DFT results

Within DFT-HSE06, MgCr2HfN4 (space group P2/m) is found to have a maximum local magnetic moment of 2.45 μ_B, a saturation magnetisation μ_0M_s of 0.00 T and a ferromagnetic stabilization energy relative to the lowest competing magnetic order of -104 meV per magnetic atom.

SrPd2Cd2 (space group I4/mmm) was studied in r2SCAN+rVV10, where its atomic volume equals 22.4 Å³ per atom.

Within DFT-PBE, Tl3NiCl5 (space group I4/mcm) is found to have a volumetric mass density of 5.23 g/cm3, an energy above the convex hull of competing phases of 51 meV atom⁻¹ and a cohesive energy per atom of 2.87 eV/atom.

Within DFT-r2SCAN, CaRh2PdB2 (space group Cmmm) is found to have a volumetric mass density of 7.79 g/cm3, an energy above the convex hull of competing phases of 80 meV atom⁻¹, a cohesive energy per atom of 5.49 eV/atom and an electronic DOS g(EF) of 0.41 per eV per atom.

TlVMo3S8 (space group R-3m) was studied in r2SCAN+rVV10, where its enthalpy of formation equals -0.96 eV/atom.

antifluorite Rb2Se was studied in G0W0 with the Bethe-Salpeter equation (from r2SCAN) (remark: estimated for the indirect exciton, with the direct one at 3.44 eV), where its theoretical optical bandgap at the G0W0/BSE level equals 3.13 eV.

Rb2Cu2TiS4 (space group P4_2/mcm) was studied in r2SCAN+rVV10, where its enthalpy of formation equals -1.25 eV/atom.

Within r2SCAN+rVV10, NaSrP (space group F-43m) is found to have an atomic volume of 28.8 Å³ per atom.

AgCu2VSe4 (space group P-42m) was studied in DFT-HSE06, where its theoretical smallest direct band-gap energy Eg,dir equals 1.94 eV.

Ca3Os2Ga2Si4 (space group Immm) was studied in DFT-r2SCAN, where its K0 equals 92 GPa.

Within DFT-r2SCAN, UOs2Si2 (space group I4/mmm) (non-spin-polarized) is found to have an enthalpy of formation of -0.58 eV/atom.

Within DFT-PBE, zircon-type ScPO4 is found to have a magnetic moment of 0.00 μ_B/atom.